First-principles data

formula & space group & system & theory & remark & result \\
\hline
In-Ga-O in the amorphous phase (In:Ga at. ratio 1:2) & - & O atom (bonded to 2 In and 1 Ga; 3.55 Å from the defect) at an O vacancy holding one H (charge -1; as H on metal; the missing O was bonded to 4 In; nearest metals In at 2.0 Å, In at 2.1 Å, In at 2.2 Å, In at 2.8 Å and Ga at 3.3 Å) & HSE06 on r2SCAN geometries & such values missed their lab check; a learned potential made the glass; metals trap two of the electrons, and in HSE06 such forms are almost never as stable as charge +1; the sign means little, as η is near 1 & quadrupole coupling C_Q of ¹⁷O 3.51 MHz \\
bare W(110) & - & reaction [S]* + AlMe2(OiPr) → Me* + [S]AlMe(OiPr)* (AlMe2(OiPr) = isopropoxodimethylaluminium) at a full inhibitor layer of butanethiol (bound by BuSH → C4H9* + S* + ½ H2; 2.7 per nm²), 1.48 nm² cell, gas at 10 Pa & transition-state theory on r2SCAN+rVV10 & not checked against measurements; an unconfirmed saddle; with estimated vibrations & log10 of the prefactor of the reaction from the adsorbed state in s⁻¹ (250 °C) 13.1; log10 of the rate constant of the reaction from the adsorbed state in s⁻¹ (250 °C) 3.7 \\
the gas-phase dissociative ionization e⁻ + Ge(iPr)Cl3 → GeCl3 + iPr⁺ + 2 e⁻ & - & - & ωB97M-V//ωB97X-D3(BJ) & not checked against measurements & thermochemical threshold energy at 0 K 10.38 eV \\
lanthanum-doped Hf0.5Zr0.5O2 in the polar Pca2_1 phase, La on 6.25% of cation sites with compensating V_O on 1.56% of O sites & - & clamped to the polar phase's (111) plane at 0% biaxial strain, in its own lowest orientation, one quasi-random Hf15Zr15La2O63 cell & DFT-PBEsol & not checked against measurements & shortest edge of the pseudocubic cell 5.063 Å; middle edge of the pseudocubic cell 5.107 Å; longest edge of the pseudocubic cell 5.267 Å \\
PF3 adlayer on the Si-terminated Mo5Si3(110) surface & - & 1.01 nm² cell & rev-vdW-DF2 & not checked against measurements; at best metastable in rev-vdW-DF2; a forced packing, past saturation & mean adsorption energy per adsorbate (negative if bound) (6.0 per nm²) -0.36 eV \\
β-gallium(III) oxide & C2/m, #12 & pair made of a H interstitial and a C dopant on an O site, charge 0, spin 1/2, on the O site with 3 Ga at a mean 1.91 Å, about Cs symmetry, nucleus: Ga with 4 O at 1.83 to 1.87 Å, 3.51 Å from the atom with the most spin, mean of 2 alike & r2SCAN on HSE06 geometries & this charge is never the stable one & net spin on the atom (in its Voronoi cell) -0.001 electrons \\
single adatom of Ru on Co(0001) with one quarter of its top-layer sites taken by Ni & - & - & r2SCAN+rVV10 & not checked against measurements; the added element's arrangement is assumed & hopping diffusion barrier in the easiest direction 0.140 eV \\
reaction SiI3CH2CHCH2(a) → SiI2CH2CHCH2(a) + I(a) on IrSi(011), Si termination, b < a < c axis convention & - & - & r2SCAN+rVV10//rev-vdW-DF2 & not checked against measurements & reaction energy (each species adsorbed separately) -1.97 eV \\
clean (010)-oriented NiSi surface (Pnma convention, b shorter than a and c) & - & B atom (bonded to 4 H and B, and to 2 Ni of the surface) of intact adsorbed B2H6, coverage 0.89 per nm² & r2SCAN on r2SCAN+rVV10 geometries & the thin slab distorts; the surface is metastable, as it has a lower form; at best metastable, as a reacted form is lower; a bond of the surface opens & Bader charge of B (ground state) 1.51 e; Bader charge of B (with the core hole, counting its charge) -0.26 e; adsorbate's gain of Bader electrons with the core hole (which overstates the charge transfer) 0.92 \\
solid C3H9B3Cl3N3 (SMILES CN1B(Cl)N(C)B(Cl)N(C)B1Cl) & - & molecular crystal, space group P-1, 4 formula units per primitive cell & rev-vdW-DF2 & this method missed its lab check on differences between like compounds; probably too high, as the crystal has no thermal expansion or disorder & sublimation entropy at 298 K and 1 bar 203 J/(mol K) \\
aq. reaction producing SiH3(OH) + Si(OH)3(OSiH3) from H2O + Si(OH)2(OSiH3)2 & - & undissociated molecules at 1 mol/L in pure water, no explicit solvent & r2SCAN-D4/SMD//B3LYP-D4 & checked against only a few measurements & Gibbs energy of reaction at 25 °C 5.2 kJ/mol \\
Ni–Zr pair (neutral atoms, isolated) & - & lowest electronic state found, relative to the separate atoms & scalar-relativistic Hartree-Fock & not checked against measurements & interaction energy (2 Å apart) 3.164 eV \\
sulfur impurity at the Σ5 (310)[001] symmetric tilt boundary in fcc rhodium & - & interstitial, 4.38 solute atoms per nm² & DFT-r2SCAN & the solute changed the boundary's structure & shortest S-Rh distance 2.27 Å; Bader charge of the S solute -0.37 e; expansion normal to the boundary, relative to the clean one 0.37 Å \\
single interstitial K atom in a-Ta4N5 & - & relaxed from the largest voids, mean over sites & DFT-r2SCAN & a learned potential made the glass & Bader charge of K (at rest) 0.72 e; Bader volume of K (at rest) 15.2 Å³; magnetic moment of K (at rest) 0.0 μB; distance from K to its nearest atom (at rest) 2.50 Å \\
gas-phase dissociation C6H5F → Ph + F & - & parent molecule: fluorobenzene & CCSD(T)//ωB97X-D3(BJ) & not checked against measurements & bond dissociation energy at 0 K 5.41 eV \\
conversion of adsorbed CH3C(O)CC(CH)O and adsorbed oxygen into adsorbed CH2C(O)CC(CH)O and adsorbed OH on Mo(110) & - & - & RPBE//rev-vdW-DF2 & - & activation barrier from the separately adsorbed reactants 1.61 eV \\
gas-phase reaction Al(NMe2)3 + H2O → Al(NMe2)2(OH) + HNMe2 & - & - & transition-state theory on ωB97M(2)//PBE0-D3(BJ) & not checked against measurements; the reactants first form a complex; the barrier from the reactants' complex may be much higher & log10 of the rate per molecule in s⁻¹ under 100 Pa of the co-reactant (300 °C) 6.6; log10 of the rate per molecule in s⁻¹ under 100 Pa of the co-reactant (400 °C) 6.0 \\
Mo/N-terminated β-Mo2N(001) with adsorbed CH3CCH & - & - & rev-vdW-DF2 & - & zero-point energy change on adsorption 0 eV; net Bader charge on the adsorbate -0.97 e; work function change on adsorption (one adsorbate per 1.08 nm²) -0.21 eV; highest harmonic wavenumber of the adsorbate 3016 cm-1 \\
AlMe3 adsorbed on Si0.5Ge0.5(100)-(2×1), with one H on each dimer atom & - & coverage 0.82 per nm², reacted: split into AlC2H6 (on Ge) and CH3 (on Si), 1 Al-C bond opened & HSE06-D3//r2SCAN+rVV10 & not checked against measurements; one random arrangement of the alloy; counts from the monomer, though the vapour can be largely dimers; other products may be lower & reactive adsorption energy from the gas (negative if exothermic) -1.12 eV \\
aqueous cleavage of the Si-O bond of Si(OSi(OH)3)2F-OSi(OH)3 (a cluster model of SiO2) by acid hydrolysis with H3O⁺ & - & 3 further explicit waters, etchant at 1 mol/L, associative path & ωB97M-V/SMD//B3LYP-D4 & this method missed its lab check; the change with temperature is unreliable; probably too high, as the hydronium must stay beside the bond & Gibbs energy barrier at 80 °C (largest rise from the reactants or any minimum reached first) 105.7 kJ/mol; log10 of the Eyring rate per bond in s⁻¹ (80 °C, 1 mol/L of etchant) -2.8; Gibbs energy barrier at 160 °C (largest rise from the reactants or any minimum reached first) 123.3 kJ/mol; log10 of the Eyring rate per bond in s⁻¹ (160 °C, 1 mol/L of etchant) -1.9 \\
unsupported 3-cation-layer ZrO2 (112) slab cleaved from the tetragonal P42/nmc phase & - & indexed on a 3.6 × 3.6 × 5.2 Å cell, bare, held to its symmetry & one-shot HSE06 on r2SCAN+rVV10 orbitals and geometries & this method missed its lab check; keeps its phase only while its symmetry is held; the k-mesh can miss a band edge & ionisation energy (from the bulk band edge, mean of both faces) 7.21 eV \\
HfO2(-111) (monoclinic, fluorinated surface, 18.3 F/nm²) & - & reaction Hf(NH3)* + NH3(g) → Hf(NH3)2* at a top Hf atom (originally bonded to already come out onto the surface, 6.3 Å from its site, and has 6 F), in a rebuilt form of the surface, 1.31 nm² cell & HSE06-D3(BJ)//r2SCAN+rVV10 & not checked against measurements; the surface has many rebuilt forms, and lower ones may exist; the surface is metastable, as it has a lower form & reaction energy of the ligand's uptake -1.53 eV \\
amorphous Al2O3 surface with OH at an areal density of 7.2 nm⁻² & - & surface Al atom (bonded to 3 O, and to C of the adsorbate; 0.8 Å below the adsorbate-free surface's top heavy atom) beside intact adsorbed CF2, coverage 0.90 per nm² & r2SCAN ΔSCF on r2SCAN+rVV10 geometries & its lab check passed, but had no case like this; one small patch, and a learned potential made the glass; the surface is metastable, as it has a lower form; at best metastable, as a reacted form is lower; a bond of the surface opens & core-level Al 2p3/2 binding-energy shift (relative to the substrate's own line) -0.40 eV; initial-state part of the Al 2p3/2 shift (relative to the substrate's own line) -0.77 eV; final-state (screening) part of the Al 2p3/2 shift (relative to the substrate's own line) 0.37 eV \\
the gas-phase dissociative ionization e⁻ + ZrCl2(OH)2 → ZrCl2(OH)⁺ + OH + 2 e⁻ & - & - & B2GP-PLYP-D3(BJ)//ωB97X-D3(BJ) & not checked against measurements & thermochemical threshold energy at 0 K 12.80 eV \\
MoP & P-6m2 & free-standing 0.84 nm thick (10-10) film, 6 atomic layers, unlike faces with the top one P-terminated, with 9.7 Cl atoms/nm² adsorbed in an ordered layer on the top face, 300 K, current along [0001] & DFT-r2SCAN & not checked against measurements; the adsorbed atoms are so close that they probably repel and overlap & ballistic conductance per width (Fermi level shifted by -0.2 eV) 7.42 G₀/nm; ballistic conductance per width (Fermi level shifted by -0.1 eV) 7.95 G₀/nm; ballistic conductance per width (Fermi level shifted by +0.1 eV) 6.89 G₀/nm; ballistic conductance per width (Fermi level shifted by +0.2 eV) 5.79 G₀/nm \\
clean Cu(111) surface & - & HfCl4 adsorbed on a full inhibitor layer of butyl(dimethylamino)dimethylsilane (bound by SiMe2(nBu)(NMe2) → SiC8H20N* + ½ H2; 1.3 per nm²), less one molecule per cell,, 1.48 nm² cell & rev-vdW-DF2//r2SCAN+rVV10 & not checked against measurements & molecular adsorption energy (negative if bound) -1.05 eV \\
the gas-phase dissociative electron attachment e⁻ + YCl3(NH3) → YCl3⁻ + NH3 & - & - & r2SCAN-D4//ωB97X-D3(BJ) & not checked against measurements & thermochemical threshold energy at 0 K -0.13 eV \\
an isolated pair of neutral S and V atoms & - & lowest electronic state found, spin-unrestricted & scalar-relativistic r2SCAN & - & net number of unpaired spins (0.2 Å apart) 3; net number of unpaired spins (0.25 Å apart) 1; net number of unpaired spins (0.3 Å apart) 1; net number of unpaired spins (0.35 Å apart) 1; net number of unpaired spins (0.4 Å apart) 1; net number of unpaired spins (0.45 Å apart) 1 \\
Al-for-Pd substitution in amorphous Pd80Si20 & - & mean over sites & DFT-r2SCAN & this method missed its lab check; a learned potential made the glass; some hops end in hardly any well; some hops differ from the host atom's; sites were chosen for an easy hop of the host's atom & activation energy of the vacancy hop relative to Pd's own (barrier difference less binding) -0.07 eV \\
Nb2SnC MAX phase & P63/mmc & r2SCAN structure & HSE06 + Boltzmann transport with a constant mean free path & not checked against measurements & transverse orbital magnetoresistance Δρ/ρ (averaged over three axes, with field times mean free path at 100 T nm) 0.60 %; transverse orbital magnetoresistance Δρ/ρ (averaged over three axes, with field times mean free path at 1000 T nm) 23 %; longitudinal orbital magnetoresistance Δρ/ρ (averaged over three axes, with field times mean free path at 100 T nm) 0.20 %; longitudinal orbital magnetoresistance Δρ/ρ (averaged over three axes, with field times mean free path at 1000 T nm) 6.2 % \\
the gas-phase reaction P(OH) → P + OH & - & - & a collision-limit estimate on CCSD(T)//PBE0-D3(BJ) & not checked against measurements & log10 of an upper bound on the high-pressure rate constant in s⁻¹ (200 °C) -23.2; log10 of an upper bound on the high-pressure rate constant in s⁻¹ (300 °C) -16.5; log10 of an upper bound on the high-pressure rate constant in s⁻¹ (400 °C) -11.7 \\
gaseous ZrBr3 & - & name: zirconium tribromide & binary-encounter-Bethe (BEB) theory on Hartree-Fock orbitals with an ωB97M-V threshold & not checked against measurements; Hartree-Fock's electronic state may differ from DFT's & electron-impact ionization rate coefficient (Maxwellian electrons, kT = 2 eV) 5.4e-16 m³/s; electron-impact ionization rate coefficient (Maxwellian electrons, kT = 3 eV) 4.2e-15 m³/s; electron-impact ionization rate coefficient (Maxwellian electrons, kT = 5 eV) 2.6e-14 m³/s; electron-impact ionization rate coefficient (Maxwellian electrons, kT = 10 eV) 1.3e-13 m³/s \\